TlMnAsI<sub>6</sub> [P312], neutral As<sub>i</sub> defect, 27 atoms per supercell, pure elements as reference / r2SCAN+rVV10 (remark: doubtful: it includes the strain energy of another functional's geometry) / E<sub>f</sub>: 0.95 eV
(110)-oriented Pt<sub>3</sub>AuZn<sub>4</sub> surface [P4/mmm], film thickness 8.1 Å / r2SCAN+SOC / DOS within ~0.2 eV of E<sub>F</sub>: 0.364 states/eV per atom
antifluorite Mg<sub>2</sub>C, Nb<sub>Mg</sub> defect, site fraction 1/32 / r2SCAN+D3(BJ) (remark: doubtful: it includes the strain energy of another functional's geometry) / substitutional energy: 2.09 eV
MgSiO<sub>3</sub> post-perovskite, As<sub>Si</sub> defect, site fraction 1/12 / DFT-PBEsol / total magnetization of the cell: 1 μB / maximum spin magnetic moment on a single atom: 0.233 μB
Ni4SnSiO8 [F-43m] / DFT-r2SCAN (remark: doubtful) / harmonic average of the effective mass of holes over crystal directions: 1.747 m0
Rh5Pt2 [I4/mmm], (101) surface, 8.0 Å film / r2SCAN+SOC / DOS within ~0.2 eV of E<sub>F</sub>: 1.585 states/eV per atom
AuCu14Zn [Amm2] / DFT-HSE06 / DOS within ~0.4 eV of E<sub>F</sub>: 0.220 states/eV per atom
Hf6CuZn5 [Immm], (001) surface, 20.7 Å film / HSE03 / calculated band-gap energy: 0.00 eV
CdSr<sub>3</sub>CaO<sub>5</sub> [Cm] / DFT-r2SCAN (remark: doubtful) / harmonic average of the effective mass of holes over crystal directions: 1.322 m0
Ti<sub>5</sub>C<sub>4</sub>O [R-3m] / PBEsol+DMFT / maximum long-time d-shell magnetic moment in the paramagnetic phase: 0.064 μB / largest instantaneous d-shell moment m<sub>inst</sub>: 1.505 μB
BaZnIn [C2/m] / DFT-PBEsol / E<sub>f</sub>: -0.34 eV per atom
Hf<sub>2</sub>Nb<sub>2</sub>Zn [I4/mmm] / HSEsol / DOS within ~0.2 eV of E<sub>F</sub>: 0.758 states/eV per atom
(11-20)-oriented FeCoNi<sub>2</sub> surface [P-3m1], film thickness 3.7 Å / DFT-PBEsol / calculated band-gap energy: 0.00 eV
(101)-oriented La<sub>2</sub>YSb<sub>2</sub> surface [P4/mbm], film thickness 7.7 Å / optPBE-vdW / electron affinity (EA): 3.43 eV
thortveitite-type Sc<sub>2</sub>Ge<sub>2</sub>O<sub>7</sub>, Ag<sub>Sc</sub> defect, 25% Ag-doped / DFT-HSE06 / calculated maximum bandgap in the neighbourhood of the Fermi energy: 3.215 eV / calculated ε(lowest unoccupied) − ε(highest occupied): 1.470 eV
(11-20)-oriented Ru<sub>2</sub>Co<sub>3</sub>Ni surface [P3m1], film thickness 3.9 Å / DFT-HSE06 / maximum spin magnetic moment on a single atom: 2.221 μB
Mg3Y3CuSi2 [P-62m], (10-10) surface, 12.4 Å film / DFT-HSE06 / calculated band-gap energy: 0.00 eV
Mo<sub>2</sub>WAl [P4/mmm] / OFR2 / volume: 15.3 Å³/atom
Ca<sub>2</sub>SnTe<sub>3</sub> [P-3m1] / optB86b-vdW / harmonic average of the effective mass of holes over crystal directions: 0.345 m0
CaScSb [P4/nmm], neutral Sb<sub>i</sub> defect, 24 atoms per supercell, pure elements as reference / DFT-r2SCAN / E<sub>f</sub>: 2.36 eV
LaRhGa [P4/nmm], (100) surface, 10.7 Å film / DFT-PBEsol / DOS within ~0.2 eV of E<sub>F</sub>: 0.859 states/eV per atom
YPd<sub>4</sub>Al<sub>3</sub> [R-3m], neutral v<sub>Pd</sub> defect (14-fold site), 32 atoms per supercell, pure elements as reference / DFT-PBEsol / E<sub>f</sub>: 2.06 eV
PbVAsO6 [P312], neutral Li interstitial, 27-atom cell / MGGAC / total magnetization of the cell: 0.985 μB / maximum spin magnetic moment on a single atom: 0.371 μB
BaGa<sub>2</sub>O<sub>4</sub> [Fd-3m] / DFT-PBEsol / electron band mass: 0.28 m0